Within r²SCAN+rVV10, a free-standing Hf0.5Zr0.5O2 slab (parent phase: monoclinic P21/c, orientation: (110), cation layers: 12) (Hf and Zr in alternate planes, bare) (remark: not checked against measurements) is found to have a diagonal component of the surface stress tensor along the 5.27 Å cell edge (tension positive) of -2.49 N/m, a surface stress component perpendicular to the 5.27 Å axis (positive in tension) of 1.59 N/m and an abs. shear surface stress (along the 5.27 Å cell axis) of 0.25 N/m.